First-principles data

Compound, Space group, Theory, Hole eff. mass (a direction) [mₑ], Hole mass parallel to the c-axis [mₑ]
RbCuMgS2, Cmme, r²SCAN+rVV10, 0.63, 1.9